DFT results

zinc tin nitride in Pmc2_1, no. 26 was studied in r²SCAN, where its shear modulus equals 71 GPa and its Young's modulus equals 184 GPa.
full-Heusler Sr2AuBi was studied in r2SCAN+rVV10, where its shear modulus equals 24 GPa and its Young's modulus equals 59 GPa.
Fe3WO6 in Pa-3, no. 205 was studied in r2SCAN+U, where its shear modulus equals 48 GPa and its Young's modulus equals 128 GPa.
Within r2SCAN+U, AlVO(BO3) in P21/c is found to have a shear modulus of 97 GPa and a Young's modulus of 248 GPa.
Within r2SCAN+rVV10, B6Sb in R-3m is found to have a shear modulus of 147 GPa and a Young's modulus of 342 GPa.
Within r²SCAN, LiZnScN2 in P3m1, no. 156 is found to have a shear modulus of 123 GPa and a Young's modulus of 296 GPa.
Within r2SCAN+U, VMoO3 in R-3, no. 148 is found to have a shear modulus of 80 GPa and a Young's modulus of 214 GPa.
Within r²SCAN, yttrium carbodiimide in R-3c, no. 167 is found to have a shear modulus of 22 GPa and a Young's modulus of 61 GPa.
FePd2ZnP in P4/nmm, no. 129 was studied in r²SCAN, where its shear modulus equals 51 GPa and its Young's modulus equals 137 GPa.
W4CrSi3 in I4/mcm, no. 140 was studied in r²SCAN, where its shear modulus equals 139 GPa and its Young's modulus equals 353 GPa.
FeNiAs in P4/nmm, no. 129 was studied in r²SCAN, where its shear modulus equals 38 GPa and its Young's modulus equals 105 GPa.
NiPd3 in P6_3/mmc, no. 194 was studied in GGA-PBEsol, where its shear modulus equals 50 GPa and its Young's modulus equals 138 GPa.
Within r²SCAN, MgZnO2 in Pmc2_1, no. 26 is found to have a shear modulus of 46 GPa and a Young's modulus of 124 GPa.
Within r²SCAN, Cd4TlBiAs4 in P2/m, no. 10 is found to have a shear modulus of 25 GPa and a Young's modulus of 63 GPa.
Within r²SCAN, Co3Ni3C in P-31m, no. 162 is found to have a shear modulus of 65 GPa and a Young's modulus of 177 GPa.
CdIn2SnSb4 in Pmn21 was studied in r2SCAN+rVV10, where its shear modulus equals 21 GPa and its Young's modulus equals 54 GPa.